Computed values

r²SCAN predicts that an aluminum-for-manganese substitution in RbK₂Mn₂F₇ (I4/mmm, no. 139) (1-in-4 replacement) (remark: not the ground state) has a substitution energy of -0.17 eV.
BEEF-vdW gives Pd substituting for Pt (site 3 of 3) in La4Pt3Cu (Pmm2) (1 in 12) (remark: doubtful: it includes the strain energy of another functional's geometry) a substitution energy of 0.74 eV.
HSE predicts that N substituting for O (next to 1 Si) in SnGeSi2O8 (P-4) (1 in 16) (remark: doubtful: it includes the strain energy of another functional's geometry) has a substitution energy of 4.97 eV.
GGA-PBEsol predicts that a lead-for-iron substitution in B2 CoFe (Pm3̄m, no. 221) (1-in-16 replacement) has a substitution energy of 1.97 eV.
r²SCAN predicts that Ga substituting for Al in MgLa3Al2 (P4/mmm) (1 in 8) has a substitution energy of -0.45 eV.
PET-OMAD-S+D3(BJ) (machine-learned potential) gives a barium-for-potassium substitution in Rb₃KAg₂Sb₂ (Pm, no. 6) (1-in-4 replacement) a substitution energy of -0.57 eV.
r²SCAN+rVV10 predicts that As substituting for N in ZnCN2 (C2) (1 in 16) has a substitution energy of 2.42 eV.
SevenNet-0 (machine-learned potential) predicts that a carbon-for-nitrogen substitution (site 6 of 8) in Zn₃Al₂Si₃N₈ (Pm, no. 6) (1-in-16 replacement) has a substitution energy of 1.76 eV.
GGA-PBEsol predicts that Ti substituting for Nb in NbRuCu (I4mm) (1 in 9) has a substitution energy of -0.77 eV.
BEEF-vdW gives a germanium-for-silicon substitution in Y₂Cr₂CSi₂ (C2/m, no. 12) (1-in-8 replacement) (remark: doubtful: it includes the strain energy of another functional's geometry) a substitution energy of 0.20 eV.
GGA-PBEsol predicts that a gold-for-lead substitution in PbZrO₃ (PZO) (Imma, no. 74) (1-in-8 replacement) has a substitution energy of 4.40 eV.
GGA-PBEsol gives a cobalt-for-silicon substitution in wurtzite-derived beryllium silicon nitride (1-in-8 replacement) (remark: doubtful: the cell isn't fully relaxed) a substitution energy of 5.97 eV.
HSE predicts that a hafnium-for-chromium substitution in Ta₂CrC₃ (P3̄m1, no. 164) (1-in-8 replacement) has a substitution energy of -2.30 eV.
r²SCAN+SOC predicts that a lanthanum-for-yttrium substitution in YCu₃Al₂ (Cmcm, no. 63) (1-in-4 replacement) (remark: doubtful: it includes the strain energy of another functional's geometry) has a substitution energy of -0.13 eV.
GGA-PBEsol predicts that Pb substituting for Tl in Fr2TlRhF6 (Fm-3m) (1 in 4) (remark: doubtful) has a substitution energy of 0.76 eV.
r²SCAN+rVV10 predicts that an aluminum-for-platinum substitution in Bi₂Pt₂O₇ (bismuth platinate) (Fd3̄m, no. 227) (1-in-8 replacement) has a substitution energy of -6.03 eV.